Calculated properties

r2SCAN+rVV10 predicts that a (001)-oriented K2NiCl4 surface in I4/mmm (15.0 Å film) has a VBM depth below vacuum of 5.5 eV.
HISS gives a (100)-oriented Hf2Ni2Sn surface in P4_2/mnm (10.5 Å film) a calculated bandgap energy of 0.0 eV.
DFT-PBEsol predicts that a neutral Si vacancy defect (site 6 of 6) in Ge5Si9C2 in Pmm2 (32-atom cell) has a mean density of states in a window of roughly ±0.4 eV centred on E_F of 0.198 states/eV per atom.
hybrid DFT (HSE06) predicts that the (11-20) surface of SnGe8C in R3m (7.9 Å film) has a calculated minimum direct band gap of 0.225 eV.
DFT (r2SCAN) predicts that the (11-20) surface of Co2Pd3Ni in P3m1 (3.9 Å film) has a mean density of states in a window of roughly ±0.2 eV centred on E_F of 0.936 states/eV per atom, a spin polarization P close to the Fermi level of -59.94 % and a largest on-site spin moment of 2.221 Bohr magnetons.
r2SCAN+D3(BJ) gives neutral interstitial Pt in HfTa2Pt2S10 in P-1 (30-atom cell) a maximum host-atom displacement of 0.318 Å.
PET-MAD-S 1.6 (machine-learned potential) gives TaRhAl2 in P4/mmm a V/N of 15 Å^3/atom.
PET-OMat-S (machine-learned potential) gives Cr2Pd4AgAu in I4/mmm an E_form of 0.0 eV per atom.
PET-OMat-S (machine-learned potential) gives Sc2RuGeSi in C2/m (remark: without LO-TO splitting) an ω_max(Γ) of 414 cm^-1.
SCAN+rVV10 gives a (110)-oriented LaCoPdSb2 surface in P4/nmm (9.0 Å film) a WF of 4.2 eV.
DFT (r2SCAN) gives Te (tellurium) in Pm-3m a mean density of states in a window of roughly ±0.2 eV centred on E_F of 0.563 states/eV per atom and an average electron speed at the Fermi level of 15.65 10⁵ m/s.
GAM gives SrYSb in I4/mmm a K_0 of 34 GPa.
DFT-PBEsol gives P substituting for N in CsC2N2I3 in Pmmn (1 in 8) (remark: doubtful: the cell isn't fully relaxed) a calculated largest energy gap near the Fermi level of 3.046 eV and a calculated highest occupied to lowest unoccupied eigenvalue gap of 3.046 eV.
DFT-PBEsol gives a (100)-oriented ScPtCu surface in I4mm (6.7 Å film) a surface formation energy of 1.8 J/m².
PET-OMAD-S (machine-learned potential) predicts that MgCdZnS3 in P6_3mc has a G_VRH of 20.40 GPa, a VRH-averaged elastic modulus E of 55.16 GPa, a single-crystal elastic constant C11 of 90.65 GPa, a single-crystal elastic constant C12 of 50.88 GPa, a single-crystal elastic constant C13 of 42.39 GPa and a single-crystal elastic constant C33 of 107.5 GPa.
DFT-PBEsol predicts that Cd on the Al site in G-phase MnAl12 (1 in 24) has a mean density of states in a window of roughly ±0.4 eV centred on E_F of 0.325 states/eV per atom.
optB86b-vdW predicts that a two-dimensional structure of SnPtO4 in C2/m (1 layer) has a VBM depth below vacuum of 7.4 eV.
DFT (r2SCAN) predicts that GdCu4Ga in F-43m has a largest on-site spin moment of 6.801 Bohr magnetons.
DFT (r2SCAN) predicts that Sr on the Y site in LaYAgZn in P4mm (1 in 8) has a mean density of states in a window of roughly ±0.4 eV centred on E_F of 0.834 states/eV per atom.
HISS predicts that a (10-10) thin film of WTi2O6 (about 13 Å thick (on the ordered crystal's own axes), with Mo for the outermost Ti) (remark: doubtful: this k-mesh is coarse for a metal) has a WF of 3.1 eV.
HSE12s predicts that the (100) surface of RhPt2B in Pmmn (6.9 Å film) (remark: doubtful: it includes the strain energy of another functional's geometry) has a surface formation energy of 2.2 J/m².
hybrid DFT (HSE06) gives YIrSi3 in I4mm (remark: doubtful: it includes the strain energy of another functional's geometry) an E_form of -0.9 eV per atom.
optPBE-vdW predicts that a (100)-oriented Y2ZrCo2 surface in Immm (7.5 Å film) has a WF of 3.4 eV.
DFT (r2SCAN) gives Pb on the Ga site (next to 3 As and 1 P) in Ga2AlPAs2 in C2 (1 in 12) a lattice parameter a of 5.640 Å, a unit-cell parameter b of 16.92 Å, a length of lattice vector c of 5.651 Å, an average distance from the dopant site to its 4 nearest neighbors of 2.713 Å and an atomic volume change ΔΩ/Ω_0 of 2.454 %.
RPA@r2SCAN gives CoMg4 in Pm-3m an E_form of 0.4 eV per atom.
rSCAN predicts that Y2Pd12BiSb in I4/mmm (remark: doubtful: it includes the strain energy of another functional's geometry) has an energy of mixing ΔE_mix (reference states: YPd6Sb and YPd6Bi, both in space group P4/mmm) of 0.045 meV/atom.
DFT-PBEsol predicts that a (0001)-oriented AgCu8 surface in R-3 (12.5 Å film) has a WF of 4.9 eV.
r2SCAN+D3(BJ)-ATM gives a neutral Si antisite on the C site (site 4 of 6) in Ge5Si3C6 in P1 (28-atom cell, from the pure elements) a defect formation enthalpy ΔH_f of 1.7 eV.
GAM predicts that Na on the Hf site in YHfIr2 in P4/mmm (1 in 8) has a mean density of states in a window of roughly ±0.4 eV centred on E_F of 0.497 states/eV per atom.
DFT-PBEsol gives MoInO4 in Cmmm a G_VRH of 79.75 GPa, a VRH-averaged elastic modulus E of 210.9 GPa, a largest on-site spin moment of 0.592 Bohr magnetons, a Poisson's ratio from the Hill-averaged bulk and shear moduli of 0.322, a speed of sound (longitudinal, polycrystalline) of 6.927 km/s and a shear sound speed (polycrystalline) of 3.547 km/s.
BLYP gives NiAs-type aluminum monophosphide a mean density of states in a window of roughly ±0.4 eV centred on E_F of 0.192 states/eV per atom.
DFT (r2SCAN) predicts that a two-dimensional structure of YInI6 has a VBM depth below vacuum of 6.8 eV.